monoclinic HfO2 in P21/c, Ba on Hf's site next to a vacancy of O, on the O site with 3 Hf neighbours at a mean 2.08 Å, net spin 0 μB at charge +2 and 1 μB at charge +1 by r²SCAN (remark: one charge is never the lowest (negative U); from an extrapolated curve; such values missed their lab check) => Franck–Condon shift d_FC in charge state +2, from the geometry of charge state +1 3.40 eV, Franck–Condon shift d_FC in charge state +1, from the geometry of charge state +2 4.22 eV
alpha-Al2O3, Si_{Al}–H_{i}, overall spin moment 1 μB when the defect charge is -1, 0 μB when it is -2, metastable arrangement when it is -2 by HISS (remark: such values missed their lab check) => Franck–Condon shift d_FC in charge state -1, from the geometry of charge state -2 1.89 eV, electron–phonon coupling strength (Huang–Rhys factor) in charge state -1, from the geometry of charge state -2 25, accepting-mode phonon energy ħΩ for charge state -1, along the -1/-2 configuration coordinate 69 meV, Franck–Condon shift d_FC in charge state -2, from the geometry of charge state -1 1.95 eV, electron–phonon coupling strength (Huang–Rhys factor) in charge state -2, from the geometry of charge state -1 27, accepting-mode phonon energy ħΩ for charge state -2, along the -1/-2 configuration coordinate 67 meV
4H-SiC, S_{C}–N_{i}, h configuration on the C sublattice, M(q = +1) = 0 μ_B, M(q = 0) = 1 μ_B, with the q = 0 state metastable by r²SCAN (remark: one charge is never the lowest (negative U); from an extrapolated curve; such values missed their lab check) => Franck–Condon shift d_FC in charge state 0, from the geometry of charge state +1 0.40 eV, electron–phonon coupling strength (Huang–Rhys factor) in charge state 0, from the geometry of charge state +1 8.1